Computed values

With r2SCAN+rVV10, we obtain for BaIrSb₂ [Cmcm] an elastic constant (C44) of 30.7 GPa, an elastic constant (C55) of 37.0 GPa and an elastic constant (C66) of 31.2 GPa. Calculations on CoZr₆Cl₁₅ [Im3̄m] with DFT (r2SCAN) yield a field gradient Vzz (Co) of 0.00 ×10²¹ V/m², a field gradient Vzz (Zr) of -5.42 ×10²¹ V/m², a field gradient's asymmetry (Zr) of 0.00, a quadrupole coupling size (Zr) of 23.1 MHz and a highest NQR line (Zr) of 6.92 MHz. With hybrid DFT (HSE06), we obtain for TbTmGeCl2 [P3m1] (remark: 4f levels left out) a calculated band gap of 0.36 eV. Calculations on Pd₃Cu₄Au₄ [Immm] with hybrid DFT (HSE06) yield a calculated band gap of 0.00 eV. With r2SCAN+U, we obtain for Li₄Cr₃Sn₅O₁₆ [Cm] a net magnetic moment of 0.00 μB per atom. With hybrid DFT (HSE06), we obtain for MgInAlO₄ [P4₁22] a calculated least direct gap of 4.46 eV and a calculated band gap with spin-orbit coupling of 4.46 eV. With r2SCAN+rVV10 shifted to the HSE06 gap, we obtain for arsenic(III) acetate [R3c] an onset of direct absorption at 1 per μm of 6.40 eV, a calculated onset above band gap of 0.08 eV, an onset of direct absorption at 10 per μm of 6.41 eV, a direct absorption at 589 nm of 0.00 per μm and an efficiency of an ideal solar cell 0.5 μm thick by direct absorption of 0.0 %. Calculations on Be₃Mn₄Si₃O₁₂Se [P4̄3n] with r2SCAN+U yield a field gradient Vzz (Be) of -0.006 ×10²¹ V/m², a field gradient's asymmetry (Be) of 0.10, a quadrupole coupling size (Be) of 0.0070 MHz, a highest NQR line (Be) of 0.0035 MHz, a field gradient Vzz (Mn) of -0.194 ×10²¹ V/m² and a field gradient's asymmetry (Mn) of 0.05.